- monoclinic K2Cu2GeS4 in P2/c: DFT-r2SCAN enthalpy of formation -0.82 eV/atom